Computed values

ordered Ga<sub>0.2</sub>Al<sub>0.8</sub>As (I-4, No. 82)
functional: PBE
hole mass (harmonic mean over directions): 0.207 m_e

ordered AlIn<sub>0.5</sub>Ga<sub>0.5</sub>O<sub>3</sub> (R3, No. 146)
functional: PBEsol
remark: doubtful
hole mass (harmonic mean over directions): 1.619 m_e

HgMg<sub>4</sub>ZnS<sub>4</sub>Se<sub>2</sub> (Cm, No. 8)
functional: PBE
hole mass (harmonic mean over directions): 0.574 m_e
energy of mixing from HgZn5S4Se2 and HgMg5S4Se2 in the Cm structure: 9.979 meV/atom

Li<sub>3</sub>Al<sub>2</sub>GaS<sub>6</sub> (C2, No. 5)
functional: r²SCAN+D3(BJ)-ATM
hole mass (harmonic mean over directions): 0.599 m_e

ordered Si<sub>3</sub>Sn<sub>1.5</sub>Ge<sub>0.5</sub>C (P3, No. 143)
functional: PBEsol
hole mass (harmonic mean over directions): 0.339 m_e
shear modulus (Hill average): 59.27 GPa
Young's modulus (Hill average): 147.5 GPa
highest zone-centre vibration of the computed cell: 771.0 cm⁻¹
energy of mixing from Si2SnGe and Si2SnC in the P31m structure: -55.44 meV/atom
Poisson's ratio (Hill average): 0.244

ordered GaTe<sub>0.5</sub>Se<sub>0.5</sub> (Cm, No. 8)
functional: r²SCAN+D3(BJ)
hole mass (harmonic mean over directions): 0.444 m_e

MoSSe (Imm2, No. 44)
functional: optB88-vdW
hole mass (harmonic mean over directions): 0.824 m_e

KNaPdH<sub>4</sub> (I-4m2, No. 119)
functional: PBEsol
remark: doubtful
hole mass (harmonic mean over directions): 2.942 m_e

brucite MgH2O2 (P-3m1), sheet, 2 layers
functional: r²SCAN+D3(BJ)
hole mass (harmonic mean over directions): 1.069 m_e

Ca<sub>2</sub>TiSnO<sub>6</sub> (I4/m, No. 87)
functional: PBEsol+U
remark: doubtful
hole mass (harmonic mean over directions): 2.132 m_e

ordered Sn<sub>0.5</sub>Ge<sub>0.5</sub>Se<sub>0.5</sub>Te<sub>0.5</sub> (R3m, No. 160)
functional: PBE
hole mass (harmonic mean over directions): 0.206 m_e

ordered AlP<sub>0.5</sub>As<sub>0.25</sub>Sb<sub>0.25</sub> (Cm, No. 8)
functional: PBE+D4
hole mass (harmonic mean over directions): 0.254 m_e

PbSn<sub>3</sub>O<sub>8</sub> (Cmmm, No. 65)
functional: PBE+D3(BJ)
remark: doubtful: the gap is so narrow that the bands may be inverted
hole mass (harmonic mean over directions): 1.488 m_e

Be<sub>6</sub>Te<sub>5</sub>Se (Cm, No. 8)
functional: PBE
hole mass (harmonic mean over directions): 0.299 m_e
energy of mixing from BeSe and BeTe in the F-43m structure: 15.29 meV/atom

BaSrF2I2 (Imma)
functional: PBE
remark: doubtful
hole mass (harmonic mean over directions): 1.037 m_e

ordered AlSb<sub>0.4</sub>P<sub>0.2</sub>As<sub>0.4</sub> (Cm, No. 8)
functional: r2SCAN
hole mass (harmonic mean over directions): 0.354 m_e

HfSSe (C2/m), sheet, 2 layers
functional: LDA
hole mass (harmonic mean over directions): 0.177 m_e

2H-WSSe, 2D sheet, 1 monolayer
functional: PBE
hole mass (harmonic mean over directions): 0.458 m_e

In<sub>2</sub>Ga<sub>3</sub>AlAs<sub>5</sub>P (P1, No. 1)
functional: PBE+D3
hole mass (harmonic mean over directions): 0.072 m_e

Zn3SSeTe (P3m1)
functional: PBEsol
remark: doubtful: the gap is so narrow that the bands may be inverted
hole mass (harmonic mean over directions): 0.179 m_e

Cd2Ti3O8 (R-3m)
functional: r2SCAN
hole mass (harmonic mean over directions): 1.973 m_e

Ge<sub>2</sub>PBr (Pmn2<sub>1</sub>, No. 31)
functional: PBE
hole mass (harmonic mean over directions): 0.416 m_e

ordered Mg<sub>0.5</sub>Zn<sub>0.5</sub>Se (P3m1, No. 156)
functional: revPBE+D3
hole mass (harmonic mean over directions): 0.366 m_e

ordered HfS<sub>0.5</sub>Se<sub>1.5</sub> (Pm, No. 6), 2D sheet, 3 monolayers
functional: LDA
hole mass (harmonic mean over directions): 0.183 m_e